Na3Ga(HPO4)(PO4)(OH) (C2/m), hole transport / r2SCAN + spin-orbit coupling (remark: The holes are so heavy that they may hop rather than move in bands, which the calculation assumes) / Seebeck coefficient α for a doping density of 1e+18/cm³ at 900 K: 810 uV/K / Seebeck coefficient α for a doping density of 1e+19/cm³ at 900 K: 612 uV/K / Seebeck coefficient α for a doping density of 1e+20/cm³ at 900 K: 414 uV/K / Seebeck coefficient α for a doping density of 1e+21/cm³ at 900 K: 219 uV/K
ScAlTeO6 (P-31c), electrons / r2SCAN + spin-orbit coupling / Seebeck coefficient α for a doping density of 1e+18/cm³ at 900 K: -760 uV/K / Seebeck coefficient α for a doping density of 1e+19/cm³ at 900 K: -561 uV/K / Seebeck coefficient α for a doping density of 1e+20/cm³ at 900 K: -364 uV/K / Seebeck coefficient α for a doping density of 1e+21/cm³ at 900 K: -175 uV/K
alpha-LaS2 (P21/c), holes / HSE06 + spin-orbit coupling / Seebeck coefficient α for a doping density of 1e+18/cm³ at 900 K: 689 uV/K / Seebeck coefficient α for a doping density of 1e+19/cm³ at 900 K: 492 uV/K / Seebeck coefficient α for a doping density of 1e+20/cm³ at 900 K: 294 uV/K / Seebeck coefficient α for a doping density of 1e+21/cm³ at 900 K: 101 uV/K
wurtzite BeTe (P63mc), electrons / r2SCAN + spin-orbit coupling / Seebeck coefficient α for a doping density of 1e+18/cm³ at 900 K: -744 uV/K / Seebeck coefficient α for a doping density of 1e+19/cm³ at 900 K: -546 uV/K / Seebeck coefficient α for a doping density of 1e+20/cm³ at 900 K: -350 uV/K / Seebeck coefficient α for a doping density of 1e+21/cm³ at 900 K: -168 uV/K
Ag2In2GeSe6 (Cc), mobile electrons / HSE06 + spin-orbit coupling / Seebeck coefficient α for a doping density of 1e+18/cm³ at 900 K: -435 uV/K / Seebeck coefficient α for a doping density of 1e+19/cm³ at 900 K: -245 uV/K / Seebeck coefficient α for a doping density of 1e+20/cm³ at 900 K: -99 uV/K
MgZnSeS (R3m), electrons / r2SCAN + spin-orbit coupling / Seebeck coefficient α for a doping density of 1e+18/cm³ at 900 K: -422 uV/K / Seebeck coefficient α for a doping density of 1e+19/cm³ at 900 K: -231 uV/K / Seebeck coefficient α for a doping density of 1e+20/cm³ at 900 K: -84 uV/K
P-phase Cu2MoS4, hole transport / r2SCAN + spin-orbit coupling (remark: The undoped crystal's own electrons and holes change the coefficient by 10 μV/K or more up to 10¹⁸ per cm³ at 900 K, and the second set's often at heavier doping and lower temperature too. Those values hang on the gap, and on giving electrons and holes the same relaxation time. r2SCAN usually makes a gap too narrow. HSE06 gives these bands a gap of 1.82 eV) / Seebeck coefficient α for a doping density of 1e+18/cm³ at 900 K: 643 uV/K / Seebeck coefficient α for a doping density of 1e+19/cm³ at 900 K: 572 uV/K / Seebeck coefficient α for a doping density of 1e+20/cm³ at 900 K: 376 uV/K / Seebeck coefficient α for a doping density of 1e+21/cm³ at 900 K: 188 uV/K
9R perovskite BaSiO3, mobile electrons / r2SCAN + spin-orbit coupling / Seebeck coefficient α for a doping density of 1e+18/cm³ at 900 K: -539 uV/K / Seebeck coefficient α for a doping density of 1e+19/cm³ at 900 K: -342 uV/K / Seebeck coefficient α for a doping density of 1e+20/cm³ at 900 K: -162 uV/K
CaMgTe2 (R-3m), holes / r2SCAN + spin-orbit coupling / Seebeck coefficient α for a doping density of 1e+18/cm³ at 900 K: 630 uV/K / Seebeck coefficient α for a doping density of 1e+19/cm³ at 900 K: 432 uV/K / Seebeck coefficient α for a doping density of 1e+20/cm³ at 900 K: 242 uV/K / Seebeck coefficient α for a doping density of 1e+21/cm³ at 900 K: 88 uV/K
Li6AsS5I (Cc), hole transport / r2SCAN + spin-orbit coupling / Seebeck coefficient α for a doping density of 1e+18/cm³ at 900 K: 742 uV/K / Seebeck coefficient α for a doping density of 1e+19/cm³ at 900 K: 544 uV/K / Seebeck coefficient α for a doping density of 1e+20/cm³ at 900 K: 347 uV/K / Seebeck coefficient α for a doping density of 1e+21/cm³ at 900 K: 159 uV/K
Tl3V5O14 (P31m), electrons / HSE06 + spin-orbit coupling / Seebeck coefficient α for a doping density of 1e+18/cm³ at 900 K: -776 uV/K / Seebeck coefficient α for a doping density of 1e+19/cm³ at 900 K: -577 uV/K / Seebeck coefficient α for a doping density of 1e+20/cm³ at 900 K: -378 uV/K / Seebeck coefficient α for a doping density of 1e+21/cm³ at 900 K: -178 uV/K
RbNdO2 (R-3m), holes / HSE06 / Seebeck coefficient α for a doping density of 1e+18/cm³ at 900 K: 926 uV/K / Seebeck coefficient α for a doping density of 1e+19/cm³ at 900 K: 728 uV/K / Seebeck coefficient α for a doping density of 1e+20/cm³ at 900 K: 530 uV/K / Seebeck coefficient α for a doping density of 1e+21/cm³ at 900 K: 332 uV/K
TiS3 (Cmcm), hole transport / HSE06 + spin-orbit coupling / Seebeck coefficient α for a doping density of 1e+18/cm³ at 900 K: 567 uV/K / Seebeck coefficient α for a doping density of 1e+19/cm³ at 900 K: 429 uV/K / Seebeck coefficient α for a doping density of 1e+20/cm³ at 900 K: 241 uV/K / Seebeck coefficient α for a doping density of 1e+21/cm³ at 900 K: 116 uV/K
CaAl2O4 (P21/m), hole transport / r2SCAN + spin-orbit coupling / Seebeck coefficient α for a doping density of 1e+18/cm³ at 900 K: 735 uV/K / Seebeck coefficient α for a doping density of 1e+19/cm³ at 900 K: 537 uV/K / Seebeck coefficient α for a doping density of 1e+20/cm³ at 900 K: 341 uV/K / Seebeck coefficient α for a doping density of 1e+21/cm³ at 900 K: 168 uV/K
Ge2As2Te5 (P-3m1), hole transport / HSE06 + spin-orbit coupling / Seebeck coefficient α for a doping density of 1e+18/cm³ at 900 K: -24 uV/K / Seebeck coefficient α for a doping density of 1e+19/cm³ at 900 K: 88 uV/K / Seebeck coefficient α for a doping density of 1e+20/cm³ at 900 K: 266 uV/K / Seebeck coefficient α for a doping density of 1e+21/cm³ at 900 K: 104 uV/K
NbFeP (Pnma), hole transport / r2SCAN + spin-orbit coupling (remark: The undoped crystal's own electrons and holes change the coefficient by 10 μV/K or more up to 10²¹ per cm³ at 300 K, up to 10²¹ at 600 K and up to 10²¹ at 900 K, and the second set's often at heavier doping and lower temperature too. Those values, of which some even have their sign reversed, hang on the overlap, and on giving electrons and holes the same relaxation time. r2SCAN can close a real gap) / Seebeck coefficient α for a doping density of 1e+18/cm³ at 900 K: 1 uV/K / Seebeck coefficient α for a doping density of 1e+19/cm³ at 900 K: 1 uV/K / Seebeck coefficient α for a doping density of 1e+20/cm³ at 900 K: 1 uV/K / Seebeck coefficient α for a doping density of 1e+21/cm³ at 900 K: 5 uV/K
NaCdVO4 (Cmcm), holes / r2SCAN + spin-orbit coupling / Seebeck coefficient α for a doping density of 1e+18/cm³ at 900 K: 800 uV/K / Seebeck coefficient α for a doping density of 1e+19/cm³ at 900 K: 602 uV/K / Seebeck coefficient α for a doping density of 1e+20/cm³ at 900 K: 406 uV/K / Seebeck coefficient α for a doping density of 1e+21/cm³ at 900 K: 221 uV/K
ordered Hf0.5Zr0.5O2 (P21), hole transport / HSE06 + spin-orbit coupling / Seebeck coefficient α for a doping density of 1e+18/cm³ at 900 K: 826 uV/K / Seebeck coefficient α for a doping density of 1e+19/cm³ at 900 K: 628 uV/K / Seebeck coefficient α for a doping density of 1e+20/cm³ at 900 K: 431 uV/K / Seebeck coefficient α for a doping density of 1e+21/cm³ at 900 K: 242 uV/K
BaTa2O6 (Pbam), hole transport / HSE06 + spin-orbit coupling / Seebeck coefficient α for a doping density of 1e+18/cm³ at 900 K: 799 uV/K / Seebeck coefficient α for a doping density of 1e+19/cm³ at 900 K: 601 uV/K / Seebeck coefficient α for a doping density of 1e+20/cm³ at 900 K: 403 uV/K / Seebeck coefficient α for a doping density of 1e+21/cm³ at 900 K: 210 uV/K
MgAl2GeN4 (I-42m), hole transport / r2SCAN + spin-orbit coupling / Seebeck coefficient α for a doping density of 1e+18/cm³ at 900 K: 896 uV/K / Seebeck coefficient α for a doping density of 1e+19/cm³ at 900 K: 697 uV/K / Seebeck coefficient α for a doping density of 1e+20/cm³ at 900 K: 499 uV/K / Seebeck coefficient α for a doping density of 1e+21/cm³ at 900 K: 302 uV/K
SrCa3Sn4O12 (Pm), mobile electrons / r2SCAN + spin-orbit coupling / Seebeck coefficient α for a doping density of 1e+18/cm³ at 900 K: -522 uV/K / Seebeck coefficient α for a doping density of 1e+19/cm³ at 900 K: -326 uV/K / Seebeck coefficient α for a doping density of 1e+20/cm³ at 900 K: -146 uV/K
BaPdSi (P213), mobile electrons / r2SCAN + spin-orbit coupling (remark: The undoped crystal's own electrons and holes change the coefficient by 10 μV/K or more up to 10²¹ per cm³ at 300 K, up to 10²¹ at 600 K and up to 10²¹ at 900 K, and the second set's often at heavier doping and lower temperature too. Those values, of which some even have their sign reversed, hang on the overlap, and on giving electrons and holes the same relaxation time. HSE06 gives these bands no gap) / Seebeck coefficient α for a doping density of 1e+18/cm³ at 900 K: 24 uV/K / Seebeck coefficient α for a doping density of 1e+19/cm³ at 900 K: 24 uV/K / Seebeck coefficient α for a doping density of 1e+20/cm³ at 900 K: 24 uV/K / Seebeck coefficient α for a doping density of 1e+21/cm³ at 900 K: 17 uV/K
wurtz-stannite AgCd2GaSe4 (Pmn21), hole transport / HSE06 + spin-orbit coupling / Seebeck coefficient α for a doping density of 1e+18/cm³ at 900 K: 658 uV/K / Seebeck coefficient α for a doping density of 1e+19/cm³ at 900 K: 460 uV/K / Seebeck coefficient α for a doping density of 1e+20/cm³ at 900 K: 269 uV/K / Seebeck coefficient α for a doping density of 1e+21/cm³ at 900 K: 111 uV/K
AgCu2AsS4 (I-42m), hole transport / HSE06 + spin-orbit coupling / Seebeck coefficient α for a doping density of 1e+18/cm³ at 900 K: 710 uV/K / Seebeck coefficient α for a doping density of 1e+19/cm³ at 900 K: 518 uV/K / Seebeck coefficient α for a doping density of 1e+20/cm³ at 900 K: 326 uV/K / Seebeck coefficient α for a doping density of 1e+21/cm³ at 900 K: 160 uV/K
HfZr2Se6 (P-3m1), mobile electrons / HSE06 + spin-orbit coupling / Seebeck coefficient α for a doping density of 1e+18/cm³ at 900 K: -245 uV/K / Seebeck coefficient α for a doping density of 1e+19/cm³ at 900 K: -502 uV/K / Seebeck coefficient α for a doping density of 1e+20/cm³ at 900 K: -324 uV/K / Seebeck coefficient α for a doping density of 1e+21/cm³ at 900 K: -145 uV/K
Ba2GeSe2S2 (P21/m), hole transport / HSE06 + spin-orbit coupling / Seebeck coefficient α for a doping density of 1e+18/cm³ at 900 K: 654 uV/K / Seebeck coefficient α for a doping density of 1e+19/cm³ at 900 K: 456 uV/K / Seebeck coefficient α for a doping density of 1e+20/cm³ at 900 K: 263 uV/K / Seebeck coefficient α for a doping density of 1e+21/cm³ at 900 K: 95 uV/K
BaPd (Cmcm), mobile electrons / r2SCAN + spin-orbit coupling (remark: The undoped crystal's own electrons and holes change the coefficient by 10 μV/K or more up to 10²⁰ per cm³ at 300 K, up to 10²⁰ at 600 K and up to 10²¹ at 900 K, and the second set's often at heavier doping and lower temperature too. Those values, of which some even have their sign reversed, hang on the overlap, and on giving electrons and holes the same relaxation time) / Seebeck coefficient α for a doping density of 1e+18/cm³ at 900 K: 6 uV/K / Seebeck coefficient α for a doping density of 1e+19/cm³ at 900 K: 5 uV/K / Seebeck coefficient α for a doping density of 1e+20/cm³ at 900 K: -7 uV/K / Seebeck coefficient α for a doping density of 1e+21/cm³ at 900 K: -68 uV/K
Ba6TeSe2S3 (C2/m), hole transport / HSE06 + spin-orbit coupling / Seebeck coefficient α for a doping density of 1e+18/cm³ at 900 K: 621 uV/K / Seebeck coefficient α for a doping density of 1e+19/cm³ at 900 K: 423 uV/K / Seebeck coefficient α for a doping density of 1e+20/cm³ at 900 K: 231 uV/K / Seebeck coefficient α for a doping density of 1e+21/cm³ at 900 K: 84 uV/K
ScSe2 (C2/m), hole transport / r2SCAN + spin-orbit coupling (remark: The undoped crystal's own electrons and holes change the coefficient by 10 μV/K or more up to 10¹⁸ per cm³ at 900 K, and the second set's often at heavier doping and lower temperature too. Those values hang on the gap, and on giving electrons and holes the same relaxation time. r2SCAN usually makes a gap too narrow. HSE06 gives these bands a gap of 1.90 eV) / Seebeck coefficient α for a doping density of 1e+18/cm³ at 900 K: 744 uV/K / Seebeck coefficient α for a doping density of 1e+19/cm³ at 900 K: 563 uV/K / Seebeck coefficient α for a doping density of 1e+20/cm³ at 900 K: 366 uV/K / Seebeck coefficient α for a doping density of 1e+21/cm³ at 900 K: 178 uV/K
SrLu2O4 (Cmcm), hole transport / r2SCAN + spin-orbit coupling / Seebeck coefficient α for a doping density of 1e+18/cm³ at 900 K: 799 uV/K / Seebeck coefficient α for a doping density of 1e+19/cm³ at 900 K: 600 uV/K / Seebeck coefficient α for a doping density of 1e+20/cm³ at 900 K: 403 uV/K / Seebeck coefficient α for a doping density of 1e+21/cm³ at 900 K: 211 uV/K
RbTlO2 (R-3m), mobile electrons / HSE06 + spin-orbit coupling / Seebeck coefficient α for a doping density of 1e+18/cm³ at 900 K: -486 uV/K / Seebeck coefficient α for a doping density of 1e+19/cm³ at 900 K: -291 uV/K / Seebeck coefficient α for a doping density of 1e+20/cm³ at 900 K: -121 uV/K
AgBiCr4O14 (I4), mobile electrons / r2SCAN + spin-orbit coupling (remark: The electrons are so heavy that they may hop rather than move in bands, which the calculation assumes) / Seebeck coefficient α for a doping density of 1e+18/cm³ at 900 K: -848 uV/K / Seebeck coefficient α for a doping density of 1e+19/cm³ at 900 K: -650 uV/K / Seebeck coefficient α for a doping density of 1e+20/cm³ at 900 K: -452 uV/K / Seebeck coefficient α for a doping density of 1e+21/cm³ at 900 K: -255 uV/K